Computed values

Formula & System & Functional & Remark & Result \\
\hline
H at the coincidence interface of Rh(111) with O-terminated α-quartz SiO2(0001) & one solute atom per 0.81 nm², matched at 13:4 surface cells, rotated by 13.9°, SiO2 strained by -1.5% and -1.5% & DFT (PBEsol) & the same calculation in r2SCAN missed its lab check; an idealized interface, with no sites tried inside the SiO2; the fracture surfaces are metastable; the bare oxygen-rich face may have a lower form & Rice-Wang change in the work of separation per solute atom (negative if embrittling) (solute on the Rh fracture surface) 0.26 eV \\
interstitial F at the tetragonal MoSi2(110)/Si-terminated 3C-SiC(111) coincidence interface & one solute atom per 0.71 nm², matched at 4:9 surface cells, rotated by 0.1°, SiC strained by -2% and -2.3% & r2SCAN meta-GGA & this method missed its lab check; an idealized interface, with no sites tried inside the SiC; includes a transfer of charge that parted faces wouldn't have & Rice-Wang change in the work of separation per solute atom (negative if embrittling) (solute on the SiC fracture surface) -3.39 eV; change in the work of separation per area (solute on the SiC fracture surface) -0.77 J/m² \\
Ta at the coincidence heterointerface of Cu(111) on Si-terminated 3C-SiC(111) & one solute atom per 0.72 nm², matched at 13:9 surface cells, rotated by 13.9°, SiC strained by -1.4% and -1.4% & r2SCAN meta-GGA & this method missed its lab check; an idealized interface, with no sites tried inside the SiC; the conductor would break within itself first & Rice-Wang change in the work of separation per solute atom (negative if embrittling) (solute on the Cu fracture surface) 0.79 eV; change in the work of separation per area (solute on the Cu fracture surface) 0.18 J/m² \\
copper at the Σ9 (114)[1-10] symmetric tilt grain boundary in bcc molybdenum & one solute atom per 0.84 nm² & RPBE & only its sign in r2SCAN was checked against measurements & Rice-Wang change in the work of separation per solute atom (negative if embrittling) (solute at its most stable site on either fracture surface) -0.75 eV \\
interfacial Co in the Mo(110)/Ti-TiN(111) coincidence interface (Ti-terminated TiN) & one solute atom per 0.98 nm², matched at 14:13 surface cells, rotated by 0.8°, TiN strained by 0.2% and -2.7% & DFT (PBEsol) & the same calculation in r2SCAN missed its lab check; an idealized interface, with no sites tried inside the TiN & Rice-Wang change in the work of separation per solute atom (negative if embrittling) (solute on the TiN fracture surface) 0.23 eV \\
phosphorus at the coincidence-lattice interface of molybdenum (110) with the tantalum-terminated (0001) face of WC-type TaN & one solute atom per 1.05 nm², matched at 15:14 surface cells, rotated by 0.4°, TaN strained by 1.4% and -0.7% & r2SCAN meta-GGA & this method missed its lab check; an idealized interface, with no sites tried inside the TaN; the host has moments that may be an artifact & Rice-Wang change in the work of separation per solute atom (negative if embrittling) (solute on the TaN fracture surface) -2.12 eV; change in the work of separation per area (solute on the TaN fracture surface) -0.32 J/m² \\
Al at the Σ5 (310)[001] symmetric tilt grain boundary in fcc Ir & one solute atom per 0.94 nm² & r2SCAN meta-GGA & only its sign was checked against measurements & Rice-Wang change in the work of separation per solute atom (negative if embrittling) (solute at its most stable site on either fracture surface) -0.71 eV; change in the work of separation per area (solute at its most stable site on either fracture surface) -0.12 J/m² \\
cobalt at the coincidence-lattice interface of copper (111) with the nitrogen-terminated (0001) face of WC-type TaN & one solute atom per 0.66 nm², matched at 4:3 surface cells, rotated by 30°, TaN strained by -0.6% and -0.6% & DFT (PBEsol) & the same calculation in r2SCAN missed its lab check; an idealized interface, with no sites tried inside the TaN; the fracture surfaces are metastable & Rice-Wang change in the work of separation per solute atom (negative if embrittling) (solute on the Cu fracture surface) 0.55 eV \\
Cl at the coherent interface of Ir(111) with Ru(0001) & one solute atom per 0.77 nm², matched at 1:1 surface cells, rotated by 0°, Ru strained by 0.5% and 0.5% & DFT (PBEsol) & the same calculation in r2SCAN missed its lab check; an idealized interface, with no sites tried inside the Ru; the conductor would break within itself first & Rice-Wang change in the work of separation per solute atom (negative if embrittling) (solute on the Ir fracture surface) -5.33 eV \\
Th at the coincidence interface of Ir(111) with two sheets of graphene & one solute atom per 0.83 nm², matched at 13:16 surface cells, rotated by 13.9°, graphene strained by -0.5% and -0.5% & r2SCAN+rVV10 & the same calculation in r2SCAN missed its lab check; an idealized interface, with no sites tried inside the graphene & Rice-Wang change in the work of separation per solute atom (negative if embrittling) (solute on the Ir fracture surface) 0.33 eV; change in the work of separation per area (solute on the Ir fracture surface) 0.06 J/m² \\
F solute at the (10-11)[1-210] symmetrical tilt grain boundary in hcp Ru & one solute atom per 0.66 nm² & DFT (PBEsol) & only its sign in r2SCAN was checked against measurements & Rice-Wang change in the work of separation per solute atom (negative if embrittling) (solute at its most stable site on either fracture surface) -4.71 eV \\
substitutional C on Si sites at the (113) twin boundary of C54-TiSi2 & one solute atom per 0.72 nm², with a the shortest axis and c the longest & r2SCAN meta-GGA & not checked against measurements; the fracture surfaces are metastable & Rice-Wang change in the work of separation per solute atom (negative if embrittling) (solute left where the cleavage finds it) -0.06 eV; change in the work of separation per area (solute left where the cleavage finds it) -0.01 J/m²; free-surface segregation energy from a substitutional site in bulk TiSi2 (negative if bound) (solute left where the cleavage finds it) -1.88 eV \\
C at the coincidence interface of Cu(111) with Ti-terminated TiN(111) & one solute atom per 0.66 nm², matched at 4:3 surface cells, rotated by 30°, TiN strained by -2.4% and -2.4% & RPBE & the same calculation in r2SCAN missed its lab check; an idealized interface, with no sites tried inside the TiN; the conductor would break within itself first & Rice-Wang change in the work of separation per solute atom (negative if embrittling) (solute on the Cu fracture surface) 2.00 eV \\
Ru at the coincidence interface of Cu(111) with Ru(0001) & one solute atom per 0.72 nm², matched at 13:12 surface cells, rotated by 16.1°, Ru strained by -2.7% and -2.7% & r2SCAN meta-GGA & this method missed its lab check; an idealized interface, with no sites tried inside the Ru; the conductor would break within itself first & Rice-Wang change in the work of separation per solute atom (negative if embrittling) (solute on the Ru fracture surface) 0.96 eV; change in the work of separation per area (solute on the Ru fracture surface) 0.21 J/m² \\
F at the Cu(111)/β-Si3N4(0001) coincidence interface & one solute atom per 0.50 nm², matched at 9:1 surface cells, rotated by 0°, Si3N4 strained by -0.3% and -0.3% & r2SCAN meta-GGA & this method missed its lab check; an idealized interface, with no sites tried inside the Si3N4; the conductor would break within itself first; the fracture surfaces are metastable & Rice-Wang change in the work of separation per solute atom (negative if embrittling) (solute on the Cu fracture surface) -0.21 eV; change in the work of separation per area (solute on the Cu fracture surface) -0.07 J/m² \\
Ni replacing Al at the (101)[010] STGB in θ-CuAl2 & one solute atom per 0.92 nm² & DFT (PBEsol) & not checked against measurements; a lower structure of the clean boundary exists & Rice-Wang change in the work of separation per solute atom (negative if embrittling) (solute at its most stable site on either fracture surface) 0.70 eV \\
P-segregated Ru(0001)/3C-SiC(111) coincidence interface, Si-terminated & one solute atom per 0.76 nm², matched at 4:3 surface cells, rotated by 30°, SiC strained by 1.4% and 1.4% & DFT (PBEsol) & the same calculation in r2SCAN missed its lab check; an idealized interface, with no sites tried inside the SiC; includes a transfer of charge that parted faces wouldn't have & Rice-Wang change in the work of separation per solute atom (negative if embrittling) (solute on the SiC fracture surface) -1.73 eV \\
Mn at a Σ = 13 (431)[-111] symmetric tilt GB in face-centred cubic Cu & one solute atom per 0.98 nm² & DFT (PBEsol) & only its sign in r2SCAN was checked against measurements & Rice-Wang change in the work of separation per solute atom (negative if embrittling) (solute left where the cleavage finds it) 0.31 eV \\
Mn at the Ir(111)/β-Si3N4(0001) coincidence interface & one solute atom per 1.60 nm², matched at 25:3 surface cells, rotated by 30°, Si3N4 strained by 3.2% and 3.2% & RPBE & the same calculation in r2SCAN missed its lab check; an idealized interface, with no sites tried inside the Si3N4 & Rice-Wang change in the work of separation per solute atom (negative if embrittling) (solute on the Ir fracture surface) 0.13 eV \\
Si-for-Al substitution at the Σ5 (310)[001] symmetric tilt grain boundary in NiAl of CsCl type & one solute atom per 0.78 nm² & r2SCAN meta-GGA & not checked against measurements; the host has moments that may be an artifact & Rice-Wang change in the work of separation per solute atom (negative if embrittling) (solute at its most stable site on either fracture surface) -0.27 eV; change in the work of separation per area (solute at its most stable site on either fracture surface) -0.06 J/m²; free-surface segregation energy from a substitutional site in bulk NiAl (negative if bound) (solute at its most stable site on either fracture surface) -0.54 eV \\
Al-site Cl at the [001] symmetric tilt Σ5 (210) boundary in the L1₂ intermetallic Al3Sc & one solute atom per 1.12 nm² & DFT (PBEsol) & not checked against measurements & Rice-Wang change in the work of separation per solute atom (negative if embrittling) (solute at its most stable site on either fracture surface) -2.74 eV \\
F at the coincidence interface of Rh(111) with two sheets of graphene & one solute atom per 0.81 nm², matched at 13:16 surface cells, rotated by 13.9°, graphene strained by -1.6% and -1.6% & rev-vdW-DF2 & the same calculation in r2SCAN missed its lab check; an idealized interface, with no sites tried inside the graphene & Rice-Wang change in the work of separation per solute atom (negative if embrittling) (solute on the Rh fracture surface) -0.60 eV \\
S substituting for Al at the Al3Sc(111)/N-terminated TiN(111) coincidence interface & one solute atom per 0.87 nm², matched at 1:4 surface cells, rotated by 0°, TiN strained by -3.4% and -3.4% & DFT (PBEsol) & the same calculation in r2SCAN missed its lab check; an idealized interface, with no sites tried inside the TiN; the conductor would break within itself first & Rice-Wang change in the work of separation per solute atom (negative if embrittling) (solute on the TiN fracture surface) 1.23 eV \\
MnP-type NiSi with Cl substituted on Ni sites at the (101) twin boundary & one solute atom per 1.01 nm² & r2SCAN meta-GGA & not checked against measurements; the fracture surfaces are metastable & Rice-Wang change in the work of separation per solute atom (negative if embrittling) (solute at its most stable site on either fracture surface) -3.84 eV; change in the work of separation per area (solute at its most stable site on either fracture surface) -0.61 J/m²; free-surface segregation energy from a substitutional site in bulk NiSi (negative if bound) (solute at its most stable site on either fracture surface) -6.74 eV \\
interstitial O at the coincidence interface of C54 TiSi2(001) with Ru(0001) & one solute atom per 0.79 nm², matched at 1:3 surface cells, rotated by 29.9°, Ru strained by 2% and 1.4%, with a the shortest axis and c the longest & r2SCAN meta-GGA & this method missed its lab check; an idealized interface, with no sites tried inside the Ru; the conductor would break within itself first & Rice-Wang change in the work of separation per solute atom (negative if embrittling) (solute on the Ru fracture surface) -1.51 eV; change in the work of separation per area (solute on the Ru fracture surface) -0.31 J/m² \\
Sn substituting for Co at the Σ11 (113)[1-10] symmetric tilt grain boundary in fluorite CoSi2 & one solute atom per 0.94 nm² & DFT (PBEsol) & not checked against measurements; the fracture surfaces are metastable & Rice-Wang change in the work of separation per solute atom (negative if embrittling) (solute at its most stable site on either fracture surface) -3.34 eV \\
P at the Ir(111)/α-quartz SiO2(0001) coincidence interface with O-terminated SiO2 & one solute atom per 0.83 nm², matched at 13:4 surface cells, rotated by 13.9°, SiO2 strained by -0.4% and -0.4% & RPBE & the same calculation in r2SCAN missed its lab check; an idealized interface, with no sites tried inside the SiO2; the partner has distorted; the fracture surfaces are metastable; the bare oxygen-rich face may have a lower form & Rice-Wang change in the work of separation per solute atom (negative if embrittling) (solute on the Ir fracture surface) 0.08 eV \\
Ta at the Rh Σ11 (113) symmetric tilt GB with [1-10] tilt axis (fcc) & one solute atom per 0.84 nm² & DFT (PBEsol) & only its sign in r2SCAN was checked against measurements & Rice-Wang change in the work of separation per solute atom (negative if embrittling) (solute left where the cleavage finds it) -0.01 eV \\
P substituting for Co at the coincidence interface of Si-terminated CoSi2(111) with N-terminated WC-type TaN(0001) & one solute atom per 0.86 nm², matched at 7:12 surface cells, rotated by 10.9°, TaN strained by -2.2% and -2.2% & r2SCAN meta-GGA & this method missed its lab check; an idealized interface, with no sites tried inside the TaN; a lower structure may exist; the clean interface may be only metastable; the conductor would break within itself first; the fracture surfaces are metastable & Rice-Wang change in the work of separation per solute atom (negative if embrittling) (solute on the CoSi2 fracture surface) -1.01 eV; change in the work of separation per area (solute on the CoSi2 fracture surface) -0.19 J/m² \\
interstitial C at the MoSi2(110)/TaN(0001) coincidence interface (tetragonal MoSi2, N-terminated WC-type TaN) & one solute atom per 0.71 nm², matched at 4:9 surface cells, rotated by 0.1°, TaN strained by 2.8% and 2.5% & RPBE & the same calculation in r2SCAN missed its lab check; an idealized interface, with no sites tried inside the TaN; the fracture surfaces are metastable & Rice-Wang change in the work of separation per solute atom (negative if embrittling) (solute on the MoSi2 fracture surface) -0.37 eV \\
C interstitial solute at the Sigma 5 (210) symmetric tilt grain boundary with tilt axis [001] in CsCl-type RuAl & one solute atom per 1.19 nm² & r2SCAN meta-GGA & not checked against measurements; the host has moments that may be an artifact & Rice-Wang change in the work of separation per solute atom (negative if embrittling) (solute left where the cleavage finds it) -0.56 eV; change in the work of separation per area (solute left where the cleavage finds it) -0.08 J/m²; free-surface segregation energy from an interstitial site in bulk RuAl (negative if bound) (solute left where the cleavage finds it) -1.17 eV \\
interstitial C at the coincidence interface of Pnma NiSi(010) with two sheets of graphene & one solute atom per 1.13 nm², matched at 4:21 surface cells, rotated by 12.6°, graphene strained by 2.4% and 1% & RPBE+D4 & the same calculation in r2SCAN missed its lab check; an idealized interface, with no sites tried inside the graphene & Rice-Wang change in the work of separation per solute atom (negative if embrittling) (solute on the graphene fracture surface) 5.79 eV \\